Co at the Σ11 (113)[11̄0] symmetric tilt grain boundary in fcc Rh, substituting for Rh, 1.19 solute atoms per nm²; DFT-r2SCAN; nearest-neighbour Co–Rh spacing (minimum) 2.47 Å; Co solute Bader net charge 0.49 e; expansion normal to the boundary relative to the clean boundary -0.02 Å; Co solute magnetic moment 2.14 Bohr magnetons